DFT results

## NH₂ on Cp-precovered Mo(110) (2.3 Cp/nm²), in-plane cell area 1.75 nm²
RPBE//rev-vdW-DF2 results
remark: the same calculation in rev-vdW-DF2 missed its lab check on clean surfaces; the clean surface's cell may differ in width
adsorption energy difference from the bare surface (positive if weaker): 0.29 eV